Simulation summary

Crystal; Space group; Theory; Interlayer sliding barrier [meV Å⁻²]; Sliding energy barrier (higher value if there are two interlayer gaps) [meV Å⁻²]
AlGaS3; P321; r²SCAN+rVV10; 0.17; 0.20
BSCl; Pnma; optB86b-vdW; 3.68; 3.68
tantalum triselenide (TaSe3); P21/m; r²SCAN+D4; 4.33; 4.33
SSeTa; C2; r²SCAN+rVV10; 0.27; 0.28
silicon disulfide (SiS2); P21/c; r²SCAN+D4; 0.68; 0.68
Ga2Mn2Se5; P-3m1; r²SCAN+rVV10; 1.47; 1.47
Sr2CuO2I2; I4/mmm; r²SCAN+U+rVV10; 4.86; 4.86
WTe2; P-62c; r²SCAN+D4; 0.20; 0.20